Simulation summary

La2Pd6In [P-3m1] was studied in PET-MAD-S 1.6 (machine-learned potential), where its bulk modulus equals 99 GPa. Within DFT (PBEsol), the (0 1 0) facet of orthorhombic Mn2HfWO8 [Cmmm] (10.5 Å film) (remark: not the ground state) is found to have an electron affinity of 5.6 eV. Within r2SCAN meta-GGA, substitutional Bi on the Hf site (site 2 of 2) in hexagonal BaHf3N4 [P6_3/mmc] (1 in 18) (remark: doubtful) is found to have a substitution energy of 6.5 eV. Within r2SCAN meta-GGA, the (1 0 0) facet of tetragonal CeCoSb2 [P4/nmm] (4.3 Å film) (remark: doubtful) is found to have a work function of 4.1 eV. Within DFT (PBEsol), the (11-20) facet of trigonal Ga4NP2As [P3m1] (7.4 Å film) is found to have an electron affinity of 4.1 eV. Substitutional Se on the S site (site 2 of 3) in rhombohedral Cd3Zn4S3Te4 [R3m] (1 in 9) was studied in HSE06 hybrid DFT, where its calculated widest gap near the Fermi level equals 0.782 eV and its calculated gap between filled and empty levels equals 0.782 eV. Within r2SCAN meta-GGA, the (11-20) facet of trigonal Cd2ZnSe3 [P3m1] (6.3 Å film) is found to have an ionization potential of 5.9 eV. Nb substituting for Ti in AlB2-type TiB2 [P6/mmm] (12.5% Nb) was studied in DFT-LDA, where its density of states within about 0.4 eV of the Fermi level equals 0.169 states/eV per atom. A neutral Al vacancy in Ti3AlO [Cmcm] (30-atom cell, from the pure elements) was studied in r2SCAN meta-GGA, where its formation energy equals 3.0 eV. Zr substituting for Ru in RuO2 [P42/mnm] (25% Zr) was studied in DFT (PBEsol), where its density of states within about 0.4 eV of the Fermi level equals 0.628 states/eV per atom. Within r2SCAN meta-GGA, a neutral Ga-on-Zn antisite in rhombohedral Zn2Ga3Al6 [R-3m] (44-atom cell) (remark: doubtful: the cell, or its vacuum, may be too small for this result) is found to have a mean outward shift of the defect site's first shell of neighbours of 0.015 Å. Within BEEF-vdW, a neutral S vacancy (site 3 of 8) in trigonal ordered Cd0.375Hg0.25Zn0.375S [P3m1] (48-atom cell, from the pure elements) (remark: doubtful: it includes the strain energy of another functional's geometry) is found to have a formation energy of 0.1 eV. Within DFT (PBEsol), the (0 0 1) facet of tetragonal MoSn2O6 [P4_2/mnm] (4.9 Å film) (remark: doubtful) is found to have a work function of 5.1 eV. Within PET-OMat-S (machine-learned potential), the (10-10) facet of hexagonal Ti5Ta [P-62m] (17.4 Å film) is found to have a surface energy of 1.8 J/m². Within HSE06 hybrid DFT, Pb substituting for Mg in Mg3Ru3Ga2B [P31m] (1 in 9) is found to have a substitution energy of 1.4 eV. Within HSE06 hybrid DFT, In7P2As2Sb3 [P1] is found to have a calculated widest gap near the Fermi level of 0.308 eV and a calculated gap between filled and empty levels of 0.308 eV. Within SevenNet-l3i5 (machine-learned potential), a neutral Sb-on-As antisite (site 3 of 4) in In7P2As4Sb [R3m] (42-atom cell, from the pure elements) is found to have a formation energy of 0.3 eV. triclinic Fe6Pd3PtNi4 [P1] was studied in DFT (PBEsol), where its mean distance from Pd to its 12 nearest neighbours equals 2.591 Å. Within DFT (PBEsol), a (101) film of Zr4GaSi (about 8 Å thick (on the ordered crystal's own axes), with Sn for the outermost Ga) is found to have a mean distance to the nearest neighbour of 2.747 Å, a height between the outermost atoms of 7.071 Å and a distance from a replaced site to the nearest atom of the rest of the film of 2.942 Å. A neutral Sn vacancy in a sheet of SnPtO4 (36-atom cell) was studied in MS-B86bl, where its ionization potential equals 7.2 eV. orthorhombic SrSiO3 [Pna2_1] was studied in DFT (PBEsol), where its lowest optical phonon at the zone centre (negative if imaginary) equals 23.32 cm⁻¹. Within PBEsol+SOC, tetragonal Ce2InGe2 [P4/mbm] is found to have a density of states within about 0.4 eV of the Fermi level of 3.017 states/eV per atom, a largest spin moment on one atom of 0.533 μB and a largest orbital moment on one atom, in size of 0.503 μB. Within SevenNet-0 (machine-learned potential), tetragonal CaCu2As2 [P4/nmm] is found to have a bulk modulus of 83 GPa. Substitutional Sn on the Al site (next to 8 Al and 6 Cr) in orthorhombic CrAl2 [Cmcm] (1 in 32) was studied in r²SCAN+rVV10, where its density of states within about 0.4 eV of the Fermi level equals 0.336 states/eV per atom, its spin polarisation near the Fermi level equals -2.27 %, its net spin moment of the cell equals 0.378 μB and its largest spin moment on one atom equals 2.413 μB.